Calculated properties

Crystal, Case, Theory, Remark, Result
"Si(110), with one H on each top Si atom", "etch step (*Si)(*SiH)Si(OH)2 + H2O(g) → (*Si)Si(OH)3 + *SiH2 (H2O breaking the Si-Si chain bond; once the site has reacted with 1 H2O), 1.25 nm² cell", HSE06-D3(BJ)//r2SCAN+rVV10 with a CCSD(T) cluster correction, not checked against measurements, reactant adsorption energy (negative if bound) -0.42 eV; energy change on forming the product from the separated reactants -0.41 eV
Ge(111) with a single hydrogen atom chemisorbed on each first-layer germanium atom, "etch step (*Ge)3Ge(CH3) + H2O(g) → (*Ge)2Ge(CH3)(OH) + *GeH (H2O breaking the Ge-Ge back bond), 1.25 nm² surface cell", HSE06-D3(BJ)//r2SCAN+rVV10 with a ωB97M-V cluster correction, not checked against measurements, reactant adsorption energy (negative if bound) -0.11 eV; energy change on forming the product from the separated reactants 0.99 eV
single-silanol-terminated (101) surface of α-cristobalite SiO2 with a hydroxyl density of 4.9 nm⁻², "etch step (*O)2Si(OH)2 + H2O(g) → (*O)Si(OH)3 + *OH (H2O breaking the Si-O back bond, with a neighbouring group of the surface as the proton's relay; once the site has reacted with 1 H2O), 1.63 nm² surface cell", HSE06-D3(BJ)//r2SCAN+rVV10, not checked against measurements, reactant adsorption energy (negative if bound) -0.69 eV; energy change on forming the product from the separated reactants -0.07 eV; reaction energy from separated reactants to product at the most favorable site found -0.29 eV
"hydroxylated α-Al2O3(0001), with 15.3 bridging OH per nm²", "reaction (O)2Al(OiPr)* + H2O → (O)2Al(OH)* + iPrOH (co-reactant's ligand exchange; following O-H* + AlMe2(OiPr) → O-AlMe(OiPr)* + CH4 and then O-H* + O-AlMe(OiPr)* → (O)2Al(OiPr)* + CH4; the grafted Al is bonded to two O and one OH of the surface), 1.37 nm² cell", HSE06-D3(BJ)//r2SCAN+rVV10, not checked against measurements, "adsorption energy before reaction (negative if bound) -0.73 eV; reaction energy with both reactants and products at infinite separation 0.20 eV; pre-desorption reaction energy, from separated reactants to adsorbed products 0.05 eV; product desorption energy 0.14 eV"
non-crystalline HfO2 with 6.7 surface OH per nm², "reaction O-AlMe2* + H2O → O-AlMe(OH)* + CH4 (co-reactant's ligand exchange; following O-H* + AlMe3 → O-AlMe2* + CH4; the grafted Al is bonded to one O and one OH of the surface), 1.19 nm² surface cell", RPBE//r2SCAN+rVV10, not checked against measurements; one patch of a glass that a learned potential made, "adsorption energy before reaction (negative if bound) 0.05 eV; reaction energy for the lowest-energy site found, between separated reactants and separated products -1.42 eV"
bare (110) surface of rutile TiO2, "ligand transfer O* + Htfac → O-H* + tfac* (tfac = trifluoroacetylacetonate), which hands tfac to a top Ti atom (originally bonded to 5 O), 1.15 nm² surface cell", ωB97M-V//r2SCAN+rVV10, not checked against measurements; sensitive to the slab's thickness, adsorption energy before reaction (negative if bound) -1.59 eV; energy of the product relative to the separated reactants -2.33 eV